According to DFT-HSE06, the (100) facet of AgCdCsTe$_{2}$ (I$\bar{4}$m2, tetragonal) (9.1 Å thin film) has a calculated band gap E$_{g}$ of 1.9 eV. According to HISS+SOC, BaCuScTe$_{3}$ (P2$_{1}$/m, monoclinic) has a calculated band gap E$_{g}$ of 1.0 eV. At the HISS level, GaYZr$_{2}$ (Cmcm, orthorhombic) shows a calculated band gap E$_{g}$ of 0.0 eV. According to HSE06+D3, a sheet of NaAlP2Se6 (C2) (1 layer) has a calculated band gap E$_{g}$ of 3.2 eV. At the GW (G₀W₀@r2SCAN) level, MgMnTeSe (Pmm2) shows a calculated band gap E$_{g}$ of 2.2 eV. At the DFT-r2SCAN level, the (001) facet of B$_{2}$Pt$_{5}$ (C2/c, monoclinic) (11.4 Å thin film) shows a calculated band gap E$_{g}$ of 0.0 eV. At the DFT-r2SCAN level, Al$_{5}$CuRh$_{6}$ (Cmmm, orthorhombic) shows a calculated band gap E$_{g}$ of 0.0 eV. According to DFT-HSE06, the (110) surface of Fe4ZnGa (C2/m) (10.5 Å film) has a calculated band gap E$_{g}$ of 0.0 eV.